Calculations on the reaction Ni(acac)2(g) + 1/2 (CH3)3CNH2(g) → Ni(s) + 2 Hacac(g) + 3/4 C2H4(g) + 1/2 HCN(g) (Hacac: acetylacetone (enol), acac: acetylacetonate) with optB88-vdW//rev-vdW-DF2 (remark: this method missed its lab check, putting depositions too far uphill) yield a reaction energy (electronic) of 1.65 eV, a ΔG_rxn (200 °C, each gas at 1 bar) of -0.01 eV, a ΔG_rxn (300 °C, each gas at 1 bar) of -0.32 eV and a ΔG_rxn (400 °C, each gas at 1 bar) of -0.62 eV.
Calculations on a shorted capacitor of tetragonal (P4mm) PbZr0.5Ti0.5O3 (001) between TiN(001) electrodes (17 cation planes thick, ending in PbO, ordered alloy, rock-salt TiN strained to fit the film, abrupt single-domain model, at the interface that the polarization points toward) with r²SCAN+rVV10 (remark: not checked against measurements; the electrode is strained by up to 5.5%) yield an interlayer spacing between the last cation layer of the film and the first electrode layer of 2.83 Å, a rumpling of the electrode's first atomic plane of 0.17 Å, an areal Bader charge density of the nearer half of the electrode of 0.49 e/nm², an average Bader charge of the film's outermost O atoms of -1.23 e and a max. height of film O above the film's terminating cation layer of -0.16 Å.